r²SCAN on r²SCAN+rVV10 geometries predicts that intact adsorbed ZrCl4 on bare NiSi(010), in the setting Pnma, whose b is the shortest axis (coverage 0.89 per nm²) (remark: the thin slab distorts; the surface is metastable, as it has a lower form; a bond of the surface opens) has a work function with the adsorbate of 5.00 eV. r²SCAN on r²SCAN+rVV10 geometries gives reacted 1,3-dimethylimidazol-2-ylidene (turned into C5H9N2 (with H from the slab, with no bond to the surface)) on TiN(111) slab capped by a complete O plane in place of the next N plane, with one O–H bond per three capping O atoms (at a coverage of 1.08/nm²) (remark: an idealized termination; other products may be lower) a work function with the adsorbate of 1.60 eV. r²SCAN on r²SCAN+rVV10 geometries gives reacted EtSH (split into C2H5S (on Ru) and H (on Ru)) on pristine RuAl (110) facet (at a coverage of 1.00/nm²) (remark: other products may be lower) a work function with the adsorbate of 4.27 eV. r²SCAN on r²SCAN+rVV10 geometries predicts that reacted SiBr4 (split into BrSi (on Rh) and 3 × Br (on Rh)) on uncovered (111) face of rhodium (at a coverage of 1.01/nm²) (remark: other products may be lower) has a work function with the adsorbate of 4.88 eV. r²SCAN on r²SCAN+rVV10 geometries predicts that reacted MoO2Cl2 (split into ClMo (on Mo), 2 × O (on Mo) and Cl (on Mo)) on uncovered (110) face of molybdenum (at a coverage of 0.89/nm²) (remark: other products may be lower) has a work function with the adsorbate of 5.22 eV. r²SCAN on r²SCAN+rVV10 geometries gives intact adsorbed Ru(EtCp)2 on pristine NiAl (110) facet (at a coverage of 1.08/nm²) a work function with the adsorbate of 4.18 eV. r²SCAN on r²SCAN+rVV10 geometries gives reacted HBr (split into Br (on Co) and H (on Co)) on uncovered (0001) face of cobalt (at a coverage of 1.19/nm²) (remark: other products may be lower) a work function with the adsorbate of 4.91 eV. r²SCAN on r²SCAN+rVV10 geometries predicts that intact adsorbed H2Se on Ir(111)-(2×2) with 0.25 ML of O in fcc sites (at a coverage of 0.98/nm²) has a work function with the adsorbate of 4.94 eV. r²SCAN on r²SCAN+rVV10 geometries predicts that intact adsorbed 1,2,4-triazole on Ru(0001), with a quarter layer of O in hcp hollows (2×2) (coverage 0.99 per nm²) has a work function with the adsorbate of 4.72 eV. r²SCAN on r²SCAN+rVV10 geometries gives reacted WF6 (split into F4W (on Si and Ti), F (on Si and Ti) and F (on Ti)) on bare C54-phase TiSi$_2$(001) (at a coverage of 0.64/nm²) (remark: the thin slab distorts; the surface is metastable, as it has a lower form; other products may be lower) a work function with the adsorbate of 4.49 eV. r²SCAN on r²SCAN+rVV10 geometries gives the adsorbed product of the step SiH2Cl2 → SiH2Cl* + Cl* on uncovered (111) face of copper (at a coverage of 1.14/nm²) (remark: the product may have lower forms) a work function with the adsorbate of 4.94 eV. r²SCAN on r²SCAN+rVV10 geometries gives the adsorbed product of the step SiMe3(NMe2) → SiMe3* + NMe2* on uncovered (110) face of tungsten (at a coverage of 0.88/nm²) (remark: the product may have lower forms) a work function with the adsorbate of 3.65 eV.